{"compound": "FeBaS2O8", "space_group": "P-3, trigonal", "system": "neutral vacancy on the S sublattice, 36-atom supercell, referenced to the pure elements", "method": "GGA-PBEsol", "E_f [eV]": 6.70}
{"compound": "ZnNaP", "space_group": "P6_3/mmc, hexagonal", "system": "neutral Zn-on-Na antisite defect, 24-atom supercell, referenced to the pure elements", "method": "r²SCAN", "E_f [eV]": 2.57}
{"compound": "Ag3Cs3P2", "space_group": "R-3m, rhombohedral", "system": "neutral vacancy on the Cs sublattice (14-fold site), 32-atom supercell, referenced to the pure elements", "method": "LDA", "remark": "doubtful: it includes the strain energy of another functional's geometry", "E_f [eV]": 2.38}
{"compound": "Ni4Co3Ir", "space_group": "C2/m, monoclinic", "system": "neutral vacancy on the Ni sublattice (next to 5 Co, 1 Ir and 6 Ni), 32-atom supercell, referenced to the pure elements", "method": "optPBE-vdW", "remark": "doubtful: it includes the strain energy of another functional's geometry", "E_f [eV]": 1.27}
{"compound": "Al4Ni", "space_group": "I4/mmm, tetragonal", "system": "neutral Ni-on-Al antisite defect (13-fold site), supercell of 45 atoms, under aluminum-rich conditions", "method": "r²SCAN+rVV10", "remark": "doubtful", "E_f [eV]": 0.98}
{"compound": "TaCu2KSe4", "space_group": "Pm, monoclinic", "system": "neutral interstitial O, 32-atom supercell, referenced to the pure elements", "method": "r²SCAN+rVV10", "E_f [eV]": -1.17}
{"compound": "Hf2Pt9Bi", "space_group": "P4/mmm", "system": "neutral Pt vacancy (site 3 of 4), 24-atom cell, from the pure elements", "method": "HSE", "remark": "doubtful: it includes the strain energy of another functional's geometry", "E_f [eV]": 2.33}
{"compound": "Ni2Nb", "space_group": "I4/mmm, tetragonal", "system": "neutral Ni-on-Nb antisite defect, supercell of 27 atoms, under nickel-rich conditions", "method": "MACE-MPA-0 (machine-learned potential)", "E_f [eV]": 0.58}
{"compound": "Al7P3As4", "space_group": "R3m", "system": "neutral Al vacancy (site 5 of 7), 42-atom cell, from the pure elements", "method": "r²SCAN", "E_f [eV]": 4.61}
{"compound": "TaMo2", "space_group": "I4/mmm", "system": "neutral Ta-on-Mo antisite, 27-atom cell, Ta-rich", "method": "SevenNet-0 (machine-learned potential)", "E_f [eV]": -0.53}
{"compound": "Al2In2PSb3", "space_group": "P-4m2, tetragonal", "system": "neutral vacancy on the P sublattice, 32-atom supercell, referenced to the pure elements", "method": "HSE", "remark": "doubtful: it includes the strain energy of another functional's geometry", "E_f [eV]": 2.73}
{"compound": "Ga4AgIr3La2", "space_group": "P-4m2, tetragonal", "system": "neutral La-on-Ga antisite defect (site 2 of 3), 30-atom supercell, referenced to the pure elements", "method": "GGA-PBEsol", "E_f [eV]": 0.79}
{"compound": "Cu2GeTe3", "space_group": "P1, triclinic", "system": "neutral Te-on-Ge antisite defect (site 1 of 4), 24-atom supercell, referenced to the pure elements", "method": "SevenNet-0 (machine-learned potential)", "E_f [eV]": 0.45}
{"compound": "Mn2YB2", "space_group": "I4/mmm, tetragonal", "system": "neutral Mn-on-Y antisite defect, 25-atom supercell, referenced to the pure elements", "method": "optB86b-vdW", "remark": "doubtful: it includes the strain energy of another functional's geometry", "E_f [eV]": 3.44}
{"compound": "Y6Se2S3", "space_group": "P-1", "system": "neutral Se-on-Y antisite (next to 3 S and 3 Se), 33-atom cell, from the pure elements", "method": "r²SCAN+D3(BJ)", "E_f [eV]": 2.86}
{"compound": "GaZn2Rh4Hf", "space_group": "P4/mmm, tetragonal", "system": "neutral Hf-on-Rh antisite defect, 32-atom supercell, referenced to the pure elements", "method": "PET-OMAD-S (machine-learned potential)", "E_f [eV]": 1.84}
{"compound": "TlRbS", "space_group": "C2/m, monoclinic", "system": "neutral vacancy on the Tl sublattice, 36-atom supercell, referenced to the pure elements", "method": "HSE", "remark": "doubtful: it includes the strain energy of another functional's geometry", "E_f [eV]": 1.48}
{"compound": "MnI4", "space_group": "P-1, triclinic", "system": "neutral Mn interstitial, supercell of 30 atoms, under manganese-rich conditions", "method": "PET-OMat-S (machine-learned potential)", "remark": "doubtful: it includes the strain energy of another functional's geometry", "E_f [eV]": -1.33}
{"compound": "Ga4In4SSe7", "space_group": "P1, triclinic", "system": "neutral S-on-Se antisite defect (site 1 of 7), 32-atom supercell, referenced to the pure elements", "method": "rVV10", "remark": "doubtful: it relaxed to a cell whose proportions differ from the given one's by over 8%", "E_f [eV]": -0.23}
{"compound": "Al5InN5As", "space_group": "P3m1, trigonal", "system": "neutral vacancy on the N sublattice (site 2 of 5), 36-atom supercell, referenced to the pure elements", "method": "r²SCAN", "E_f [eV]": 6.28}
{"compound": "LiHSe", "space_group": "Cc", "system": "neutral Se interstitial, 72-atom cell, from the pure elements", "method": "HSE", "E_f [eV]": 0.93}
{"compound": "SnCdNa2Br6", "space_group": "R3, rhombohedral", "system": "neutral vacancy on the Br sublattice (site 2 of 2), 30-atom supercell, referenced to the pure elements", "method": "GGA-PBEsol", "remark": "doubtful", "E_f [eV]": 2.91}
{"compound": "AlIn2AsSb2", "space_group": "Pm, monoclinic", "system": "neutral Al-on-As antisite defect (next to 2 Al and 2 In), 24-atom supercell, referenced to the pure elements", "method": "GGA-PBEsol", "remark": "doubtful", "E_f [eV]": 2.01}
{"compound": "In4AuPd5", "space_group": "P4/mmm, tetragonal", "system": "neutral vacancy on the Au sublattice, 40-atom supercell, referenced to the pure elements", "method": "GGA-PBEsol", "E_f [eV]": 1.10}